Simulation summary

Formula  Symmetry  Case  Method  Remark  Result
HCuOF  #14  point defect Ag_{Cu}, substitution level 1/8  DFT (PBEsol)  -  total spin moment m_s of the cell 0.000 μB; highest spin magnetic moment among all atomic sites 0.593 μB
MgZn2-type Zn₂Ti  -  (101̄0) facet, 13.0 Å thick film  HSE06 hybrid DFT  -  net spin moment 0.5 μB per atom
Sc3Rh2Al  P4/mmm  (110) surface, 9.1 Å film  SG4  doubtful: it includes the strain energy of another functional's geometry  specific surface energy 1.7 J/m^2
SnZn₅Sc₆  #65  (0 1 0) facet, 21.3 Å thick film  mBEEF  -  near-Fermi-level density of states (DOS, window half-width ≈ 0.2 eV) 0.924 states/eV per atom
zircon-type lanthanum orthovanadate  -  point defect Pt_{V}, doped with 25% platinum  TM  -  total spin moment m_s of the cell 1 μB; highest spin magnetic moment among all atomic sites 0.425 μB
FeRu₃Sc₄  #139  (1 0 0) facet, 6.7 Å thick film  MACE-MPA-0 (machine-learned potential)  -  specific surface energy 1.8 J/m^2
CuHfGe₂  #129  (1 0 0) facet, 5.6 Å thick film  r2SCAN+SOC  -  near-Fermi-level density of states (DOS, window half-width ≈ 0.2 eV) 0.592 states/eV per atom
Cu₂Nb  #191  (112̄0) facet, 6.4 Å thick film  HSE06 hybrid DFT  -  near-Fermi-level density of states (DOS, window half-width ≈ 0.2 eV) 0.616 states/eV per atom
CsRb3Ge2Cl6Br2  Amm2  -  DFT (PBEsol)  doubtful  harmonic average of the effective mass of holes over crystal directions 0.193 m0
chlorothiodithiazyl chloride (N₂S₃Cl₂)  -  sheet  HSE06 hybrid DFT  doubtful  CBM depth below vacuum 4.0 eV
Al₅In₃PAs₇  #160  point defect Al_{In}⁰ (site 1 of 3), vs. pure elements, 48 atoms/cell  DFT (PBEsol)  doubtful: it relaxed to a cell whose proportions differ from the given one's by over 8%  formation energy -0.7 eV
Pd₉VNb₂  #123  -  DFT (PBEsol)  -  near-Fermi-level density of states (DOS, window half-width ≈ 0.4 eV) 0.948 states/eV per atom; DOS spin polarization near E_F 48.01 %; highest spin magnetic moment among all atomic sites 2.125 μB